{"compound": "(112̄0)-oriented Ga₃PAsSb surface", "space_group": "P3m1", "system": "4.1 Å thick layer", "method": "WC", "electron affinity χ [eV]": 3.85}
{"compound": "YSc2InN4", "space_group": "R3m", "method": "PBEsol", "V/N [Å³/atom]": 12.3}
{"compound": "α-PbF2", "space_group": "Pnma", "system": "(010) surface, 7.7 Å film", "method": "revTPSS", "remark": "doubtful: it includes the strain energy of another functional's geometry", "specific surface energy [J m⁻²]": 0.23}
{"compound": "PtPd₂NiSi₄", "space_group": "Pm", "system": "substitutional Au on the Pd site (next to 2 Pd, 2 Pt and 6 Si), with 12.5% gold", "method": "PW91", "mean density of states in a window of roughly ±0.4 eV centred on E_F [states/eV per atom]": 0.296}